First-principles data

* Ag2GaBTe2Se2 [C2]: PBEsol+D3 formation energy referenced to the I-4 phases of Ag2GaBSe4 and Ag2GaBTe4 7.721 meV atom⁻¹
* Ag2BGaSeTe3 [#1]: PET-OMAD-S+D3(BJ) (machine-learned potential) formation energy referenced to the I-4 phases of Ag2GaBSe4 and Ag2GaBTe4 4.765 meV atom⁻¹